r2SCAN+D3(BJ)-ATM+SOC gives monoclinic Al3Ag8(100) surface (space group #12) (8.8 Å film) (remark: doubtful: it includes the strain energy of another functional's geometry) a surface energy γ of 1.39 J/m2.
WC predicts that the (100) surface of In2Ga2AlSb5 (space group I-4m2) (8.9 Å film) (remark: doubtful: it includes the strain energy of another functional's geometry) has a surface energy γ of 0.51 J/m2.
PBEsol predicts that rhombohedral TlRuF6(11-20) surface (space group #166) (3.9 Å film) has a surface energy γ of 0.07 J/m2.
PBEsol predicts that trigonal CdPb2Se2Te(10-10) surface (space group #164) (11.1 Å film) has a surface energy γ of 0.40 J/m2.
HSE06 gives tetragonal CuAg3(100) surface (space group #129) (8.5 Å film) (remark: doubtful: it includes the strain energy of another functional's geometry) a surface energy γ of 0.99 J/m2.
r2SCAN predicts that monoclinic LaBS3(100) surface (space group #11) (5.0 Å film) has a surface energy γ of 0.21 J/m2.
PBEsol gives tetragonal Rh2Ru(001) surface (space group #139) (22.7 Å film) a surface energy γ of 2.72 J/m2.
HSE06 gives tetragonal In2AuBaGe(100) surface (space group #107) (7.0 Å film) (remark: doubtful: it includes the strain energy of another functional's geometry) a surface energy γ of 0.64 J/m2.